Calculated properties

hexagonal La2O3, vacant lanthanum site next to a hafnium dopant on a lanthanum site, charge -3, spin 1/2, about C1 symmetry, nucleus: La with 7 O at 2.39 to 2.74 Å, 3.88 Å from the atom with the most spin
functional: hybrid DFT (HSE06)
remark: not fully relaxed; probably depends on the cell's size; the isotropic part lacks core polarization
smallest-magnitude principal value of the HFC tensor A(¹³⁹La): -2.08 MHz
principal ¹³⁹La hyperfine coupling of second-largest magnitude: -2.84 MHz
¹³⁹La A-tensor principal component (largest in magnitude): 20.1 MHz